DFT results

Na2 O7 W2 (I-4m2, tetragonal); r2SCAN+U; ΔEf: -2.22 eV atom⁻¹; vs observed: Na2 O7 W2 (Cmce): formation enthalpy -2485 kJ/mol